| Compound | Symmetry | Case | Method | Result |
|---|---|---|---|---|
| theta-TaN | P-6m2 | - | SevenNet-0 (machine-learned potential) | lowest Γ-point phonon frequency excluding acoustic modes (imaginary reported as negative) 422.9 cm-1 |
| α-Hg3S2Cl2 | - | at a pressure of 4 GPa | DFT (r2SCAN) | lowest Γ-point phonon frequency excluding acoustic modes (imaginary reported as negative) 32.63 cm-1 |
| CuPt-type InGaAs2 | - | - | DFT-PBEsol | lowest Γ-point phonon frequency excluding acoustic modes (imaginary reported as negative) 45.84 cm-1 |
| trigonal Hg8S7Se | P3m1 | - | Stillinger-Weber (force field) | lowest Γ-point phonon frequency excluding acoustic modes (imaginary reported as negative) 19.65 cm-1 |
| Mg4SiGe | R-3m | +0.8% biaxial strain in the (0001) plane | PET-MAD-S 1.6 (machine-learned potential) | lowest Γ-point phonon frequency excluding acoustic modes (imaginary reported as negative) 112.0 cm-1 |
| rhombohedral LiAgCl2 | R-3m | under uniaxial strain of +1.6% in the [1-100] direction | optB88-vdW | lowest Γ-point phonon frequency excluding acoustic modes (imaginary reported as negative) 78.26 cm-1 |
| tetragonal SrCaPb2O6 | P4/mmm | - | SevenNet-0 (machine-learned potential) | lowest Γ-point phonon frequency excluding acoustic modes (imaginary reported as negative) -175.4 cm-1 |
| tetragonal CdZnTe2 | P-4m2 | - | MACE-MPA-0 (machine-learned potential) | lowest Γ-point phonon frequency excluding acoustic modes (imaginary reported as negative) 40.02 cm-1 |
| monoclinic CsYGa4H4 | P2/m | - | PET-OMat-S (machine-learned potential) | lowest Γ-point phonon frequency excluding acoustic modes (imaginary reported as negative) -74.45 cm-1 |
| trigonal Ga2TeSe | P-3m1 | - | PBE+D3(BJ) | lowest Γ-point phonon frequency excluding acoustic modes (imaginary reported as negative) 19.69 cm-1 |
| cubic Li2AuBi | F-43m | - | DFT-PBEsol | lowest Γ-point phonon frequency excluding acoustic modes (imaginary reported as negative) 80.56 cm-1 |
| orthorhombic VSi | Cmmm | same cell size and shape as TiSi | DFT-PBEsol | lowest Γ-point phonon frequency excluding acoustic modes (imaginary reported as negative) 76.57 cm-1 |
| galena (PbS) | Fm-3m | -0.75% biaxial strain in the (001) plane | PET-OMat-S (machine-learned potential) | lowest Γ-point phonon frequency excluding acoustic modes (imaginary reported as negative) 39.56 cm-1 |
| trigonal TiWSe2 | P-3m1 | - | PET-OMat-S (machine-learned potential) | lowest Γ-point phonon frequency excluding acoustic modes (imaginary reported as negative) 121.3 cm-1 |
| tetragonal Ba2SrHf3O9 | P4/mmm | - | DFT (r2SCAN) | lowest Γ-point phonon frequency excluding acoustic modes (imaginary reported as negative) 41.61 cm-1 |
| cubic WAl2 | Fm-3m | - | EAM (force field) | lowest Γ-point phonon frequency excluding acoustic modes (imaginary reported as negative) 170.2 cm-1 |
| BO2N | - | 2D slab, -1% in-plane uniaxial strain perpendicular to the shortest lattice vector | SevenNet-0 (machine-learned potential) | lowest Γ-point phonon frequency excluding acoustic modes (imaginary reported as negative) -598.1 cm-1 |
| HfSSe | P3m1 | -3% uniaxial strain along [0001] | MACE-MPA-0+D3(BJ) (machine-learned potential) | lowest Γ-point phonon frequency excluding acoustic modes (imaginary reported as negative) 129.8 cm-1 |
| orthorhombic BaSrCu2O4 | Amm2 | - | MACE-MPA-0 (machine-learned potential) | lowest Γ-point phonon frequency excluding acoustic modes (imaginary reported as negative) 61.68 cm-1 |
| WC-type NbN | P-6m2 | +1.5% biaxial strain in the (0001) plane | DFT-PBEsol | lowest Γ-point phonon frequency excluding acoustic modes (imaginary reported as negative) 505.3 cm-1 |
| trigonal HfTiS4 | P-3m1 | under uniaxial strain of -1.2% in the [0001] direction | PBE+D3(BJ) | lowest Γ-point phonon frequency excluding acoustic modes (imaginary reported as negative) 38.24 cm-1 |
| hcp Ag | P63/mmc | -3.6% biaxial strain in the (0001) plane, other dimensions held | GFN1-xTB (tight binding) | lowest Γ-point phonon frequency excluding acoustic modes (imaginary reported as negative) 68.01 cm-1 |
| monoclinic PbCdSn2S4 | C2/m | - | MACE-MPA-0 (machine-learned potential) | lowest Γ-point phonon frequency excluding acoustic modes (imaginary reported as negative) -55.85 cm-1 |
| rhombohedral LaRbO2 | R-3m | at a pressure of 10 GPa | DFT-PBEsol | lowest Γ-point phonon frequency excluding acoustic modes (imaginary reported as negative) -95.21 cm-1; average high-frequency dielectric constant 3.841; directionally averaged long-wavelength refractive index 1.960 |
| orthorhombic SnSi7 | Amm2 | ε_biax = +1% in the (001) plane | GFN1-xTB (tight binding) | lowest Γ-point phonon frequency excluding acoustic modes (imaginary reported as negative) 47.75 cm-1 |
| trigonal GeSi5 | P3m1 | at a pressure of 3 GPa | GFN1-xTB (tight binding) | lowest Γ-point phonon frequency excluding acoustic modes (imaginary reported as negative) 50.12 cm-1 |
| tetragonal Au8O3S | P-42m | - | MACE-MPA-0 (machine-learned potential) | lowest Γ-point phonon frequency excluding acoustic modes (imaginary reported as negative) 11.60 cm-1 |
| monoclinic Nb2TiRe | P2/m | ε_biax = +1.2% in the (001) plane | PET-OMAD-S (machine-learned potential) | lowest Γ-point phonon frequency excluding acoustic modes (imaginary reported as negative) 139.6 cm-1 |
| tetragonal IrPtAl2 | P4/mmm | ε_biax = +1% in the (001) plane | DFT-PBE | lowest Γ-point phonon frequency excluding acoustic modes (imaginary reported as negative) 54.48 cm-1 |
| trigonal AlBNAs | P3m1 | - | DFT (LDA) | lowest Γ-point phonon frequency excluding acoustic modes (imaginary reported as negative) 136.9 cm-1 |
| WS2 | - | 2D slab, uniaxial Δa/a_0 = +1% at fixed transverse dimensions, with a the shortest lattice vector | DFT-PBE | lowest Γ-point phonon frequency excluding acoustic modes (imaginary reported as negative) 279.2 cm-1 |
| hexagonal YSi2 | P6/mmm | ε_biax = +1% in the (0001) plane | DFT (LDA) | lowest Γ-point phonon frequency excluding acoustic modes (imaginary reported as negative) 134.8 cm-1 |